## combined attack of HF(aq) and H₃O⁺(aq) that cleaves the Si–N bond in silicon nitride modeled as the cluster Si(NHSiH₃)₂(NH₂)-NH₂, 1 M pre-complexed etchant, +3 explicit H2O, associative route
r2SCAN-D4/SMD//B3LYP-D4 results
remark: this method missed its lab check; the change with temperature is unreliable; rough, as its top isn't a saddle; ωB97M-V's Si-N barriers are far below those from measured etch rates
log10 of the Eyring rate per bond in s⁻¹ (80 °C, 1 mol/L of preassociated etchant): 7.5

## Cl transfer from adsorbed SiClN(C(CH₃)(NCH(CH₃)₂))(CH(CH₃)₂) to the Co/Si-terminated CoSi₂(110) surface (forming SiN(C(CH₃)(NCH(CH₃)₂))(CH(CH₃)₂)* and Cl*)
RPBE//rev-vdW-DF2 results
remark: an earlier saddle may be higher; no saddle was found on the path
energy of the proposed path's top above the adsorbed reactant: 0.21 eV

## amorphous In-Ga-Zn-O (In:Ga:Zn = 2:3:1), O atom (bonded to 3 Ga; 2.56 Å from the defect) at an O vacancy holding one H (charge -1; as H on metal; the missing O was bonded to 1 In and 2 Ga; nearest metals Ga at 1.7 Å, In at 1.8 Å, Ga at 2.1 Å, Ga at 3.0 Å and Ga at 3.5 Å)
DFT (r2SCAN) results
remark: such values missed their lab check; a learned potential made the glass; the structure isn't a minimum in HSE06; metals trap two of the electrons, and in HSE06 such forms are almost never as stable as charge +1; includes a lasting rearrangement of the glass
quadrupole coupling C_Q of ¹⁷O: 4.82 MHz
field-gradient asymmetry η: 0.36

## cubic In₂O₃, N at an interstitial site, total spin moment of 0 μB in the +3 charge state and 1 μB in the +2 charge state
DD-r2SCAN results
remark: such values missed their lab check
relaxation energy (charge +3, from the geometry of charge +2): 1.47 eV
Huang Rhys factor (charge +3, from the geometry of charge +2): 47
effective phonon energy (charge +3, along the +3/+2 configuration coordinate): 28 meV
relaxation energy (charge +2, from the geometry of charge +3): 1.57 eV
Huang Rhys factor (charge +2, from the geometry of charge +3): 35
effective phonon energy (charge +2, along the +3/+2 configuration coordinate): 42 meV

## a-Ni₄₅Al₃₀C₂₅, formed by rapid cooling of the melt
r2SCAN on PBEsol geometries results
remark: some light atoms bonded to each other; not fully relaxed; a learned potential made the glass
density of states at the Fermi level: 0.33 states/(eV atom)

## wurtzite BeO in P63mc, F on O's site next to a vacancy of O, in its lowest form at each charge
DD-r2SCAN results
remark: not checked against measurements
lowest principal value of the elastic dipole (positive if it expands the crystal) (charge +1, Fermi level at the valence band top): -3.0 eV
middle principal value of the elastic dipole (positive if it expands the crystal) (charge +1, Fermi level at the valence band top): -1.8 eV
highest principal value of the elastic dipole (positive if it expands the crystal) (charge +1, Fermi level at the valence band top): 5.5 eV

## 4H-SiC in P63mc, P on Si's site next to a vacancy of Si, on the hexagonal site of Si and the quasi-cubic site of Si, net spin 2 μB at charge -1 and 1 μB at charge -2
HISS results
remark: such barriers missed their lab check, and real ones can be far lower
Marcus capture barrier (electron capture at charge -1): 0.21 eV

## reaction Rh(EtCp)(cod)* → Rh(cyclo[CH2CH2CHCHCH2CHCHCH])(EtCp)* + H* on Rh(211) precovered with 7.3 CO per nm², 1.78 nm² cell, cod: 1,5-cyclooctadiene
harmonic transition-state theory on RPBE//rev-vdW-DF2 results
remark: the saddle has no imaginary mode on a rigid slab; may be too fast, as any rise to the separated fragments isn't counted; the reactant is unbound in this method, so this means little
log10 of the forward rate constant in s⁻¹ (200 °C): 0.2
log10 of the forward rate constant in s⁻¹ (300 °C): 2.3
log10 of the forward rate constant in s⁻¹ (400 °C): 3.9

## amorphous InGaZnO₄ with a surface OH density of 6.9 nm⁻², surface Ga atom (bonded to 4 O, and to N of the adsorbate; 0.8 Å below the adsorbate-free surface's top heavy atom) beside intact adsorbed Hf(NEtMe)4, adsorbate coverage of 0.43 per nm²
r2SCAN ΔSCF on r2SCAN+rVV10 geometries results
remark: its lab check passed, but had no case like this; one small patch, and a learned potential made the glass; the surface is metastable, as it has a lower form; its calibration, in a metal, may not carry over; at best metastable, as a reacted form is lower
core-level Ga 2p3/2 binding energy (from the vacuum level of the adsorbate-free surface, calibrated to one measured line): 1121.77 eV

## amorphous In-Ga-Zn oxide (In:Ga:Zn = 3:1:1), O atom (bonded to 1 In and 2 Ga; 3.28 Å from the defect) at an O vacancy holding one H (charge -1; as H on metal; the missing O was bonded to 2 In, 1 Ga and 1 Zn; nearest metals Zn at 2.0 Å, Ga at 2.1 Å, In at 2.3 Å, In at 2.5 Å and In at 3.2 Å)
HSE06 on r2SCAN geometries results
remark: such values missed their lab check; a learned potential made the glass; it may ionize in a larger cell; metals trap two of the electrons, and in HSE06 such forms are almost never as stable as charge +1
quadrupole coupling C_Q of ¹⁷O: 5.39 MHz

## InP:Al (F-43m, N_Al = 6.1×10²⁰ cm⁻³, 3.12% of In sites), periodic impurity array (q = 0), undoped r2SCAN+rVV10 latt. params., w/o SOC
DFT (r2SCAN) results
remark: not checked against measurements
dopant scattering potential for electrons (rms matrix element times cell volume, between states 0.93 Å⁻¹ apart and 0.90 eV from the band edge): 31 eV Å³

## AlMe2(OiPr) adsorbed on bare GaAs(110), undissociated, 0.74 molecules/nm²
r2SCAN+rVV10 results
net Bader charge on the adsorbate: 0.02 e
vacuum level shift on adsorption: -0.42 eV